Computed values

| crystal | space group | case | method | remark | result |
|---|---|---|---|---|---|
| zinc-blende InP | F-43m | Ga on P's site, in its lowest form at each charge | DFT-r2SCAN | the same atoms are lower as another defect; the spin is unsure | relaxation volume (charge +1, Fermi level at the valence band top) 11.6 Å³; relaxation volume (charge +1, Fermi level at the conduction band bottom) 25.2 Å³; slope of the formation energy with tensile biaxial strain in the (001) plane (charge +1, Fermi level at the valence band top) -45 meV/%; slope of the formation energy with tensile strain under uniaxial stress along [110] (charge +1, Fermi level at the valence band top) -22 meV/% |
| bixbyite Y2O3 | - | substitutional Ge on the Y site neighboring substitutional Si on the Y site (GeY–SiY), in its lowest form at each charge | DFT-HSE06 | not checked against measurements | relaxation volume (charge -2, Fermi level at the valence band top) 5.2 Å³; relaxation volume (charge -2, Fermi level at the conduction band bottom) -4.0 Å³; slope of the formation energy with tensile biaxial strain in the (001) plane (charge -2, Fermi level at the valence band top, minimum over orientations) -63 meV/%; slope of the formation energy with tensile biaxial strain in the (001) plane (charge -2, Fermi level at the valence band top, maximum over orientations) -43 meV/%; slope of the formation energy with tensile strain under uniaxial stress along [110] (charge -2, Fermi level at the valence band top, minimum over orientations) -104 meV/%; slope of the formation energy with tensile strain under uniaxial stress along [110] (charge -2, Fermi level at the valence band top, maximum over orientations) 53 meV/% |
| 3C-SiC | F-43m | Fe interstitial (Fe_i), in the lowest form on its migration path | DFT-r2SCAN | not checked against measurements | relaxation volume (charge +2, Fermi level at the valence band top) 6.4 Å³; relaxation volume (charge +2, Fermi level at the conduction band bottom) 5.5 Å³ |
| zircon-type HfSiO4 | - | Co interstitial (Co_i), in the lowest form on its migration path | DD-r2SCAN | a rival form or path lies close; not checked against measurements | relaxation volume (charge 0) 6.9 Å³ |
| corundum (Al2O3) | - | substitutional Ga on the Al site neighboring substitutional Hf on the Al site (GaAl–HfAl), in its lowest form at each charge | DFT-HSE06 | not checked against measurements | relaxation volume (charge -1, Fermi level at the valence band top) 21.8 Å³; relaxation volume (charge -1, Fermi level at the conduction band bottom) 13.6 Å³; slope of the formation energy with tensile biaxial strain in the (001) plane (charge -1, Fermi level at the valence band top) -714 meV/%; slope of the formation energy with tensile strain under uniaxial stress along [100] (charge -1, Fermi level at the valence band top) -250 meV/% |
| β-Ga2O3 | C2/m | substitutional Ca on the Ga site neighboring an O-site vacancy (CaGa–VO), in its lowest form at each charge | DFT-HSE06 | not checked against measurements | relaxation volume (charge -1, Fermi level at the valence band top) 6.7 Å³; relaxation volume (charge -1, Fermi level at the conduction band bottom) -0.7 Å³; slope of the formation energy with tensile biaxial strain in the (001) plane (charge -1, Fermi level at the valence band top) -70 meV/%; slope of the formation energy with tensile strain under uniaxial stress along [100] (charge -1, Fermi level at the valence band top) -50 meV/% |
| cubic Sc2O3 | Ia-3 | substitutional Mg on the Sc site neighboring a H interstitial (Mg_Sc–H_i), in its lowest form at each charge | DFT-HSE06 | the pair may not be bound; not checked against measurements | relaxation volume (charge -2, Fermi level at the valence band top) 3.4 Å³; relaxation volume (charge -2, Fermi level at the conduction band bottom) 0.8 Å³; slope of the formation energy with tensile biaxial strain in the (001) plane (charge -2, Fermi level at the valence band top, minimum over orientations) -50 meV/%; slope of the formation energy with tensile biaxial strain in the (001) plane (charge -2, Fermi level at the valence band top, maximum over orientations) -37 meV/%; slope of the formation energy with tensile strain under uniaxial stress along [110] (charge -2, Fermi level at the valence band top, minimum over orientations) -30 meV/%; slope of the formation energy with tensile strain under uniaxial stress along [110] (charge -2, Fermi level at the valence band top, maximum over orientations) 3 meV/% |
| zinc-blende ZnS | F-43m | interstitial Al, in the lowest form on its migration path | DFT-PBEsol | a rival form or path lies close; not checked against measurements | relaxation volume (charge +1, Fermi level at the valence band top) 20.7 Å³; relaxation volume (charge +1, Fermi level at the conduction band bottom) 29.4 Å³ |
| AlN | - | substitutional O on the N site neighboring substitutional Zr on the Al site (ON–ZrAl), in its lowest form at each charge | DFT-r2SCAN | the spin is unsure; not checked against measurements | relaxation volume (charge 0) 9.3 Å³; slope of the formation energy with tensile biaxial strain in the (001) plane (charge 0) -259 meV/%; slope of the formation energy with tensile strain under uniaxial stress along [100] (charge 0, minimum over orientations) -113 meV/%; slope of the formation energy with tensile strain under uniaxial stress along [100] (charge 0, maximum over orientations) -52 meV/% |
| alpha-quartz SiO2 | P3221 | substitutional Mg on the Si site neighboring substitutional N on the O site (MgSi–NO), in its lowest form at each charge | DD-r2SCAN | depends on the cell's size; not checked against measurements | relaxation volume (charge +1, Fermi level at the valence band top) -13.1 Å³; relaxation volume (charge +1, Fermi level at the conduction band bottom) 7.6 Å³ |
| cubic Al3Sc | Pm-3m | substitutional Ru solute on the Sc site at a coherent (111) twin boundary, a mirror twin | r2SCAN (VASP) | - | relaxation volume (far from the fault) -7.9 Å³ |
| α-quartz GeO2 | P3121 | Y on Ge's site next to interstitial H, in its lowest form at each charge | DFT-r2SCAN | not checked against measurements | relaxation volume (charge 0) 19.3 Å³; slope of the formation energy with tensile biaxial strain in the (001) plane (charge 0) -73 meV/%; slope of the formation energy with tensile strain under uniaxial stress along [100] (charge 0, minimum over orientations) -62 meV/%; slope of the formation energy with tensile strain under uniaxial stress along [100] (charge 0, maximum over orientations) 31 meV/% |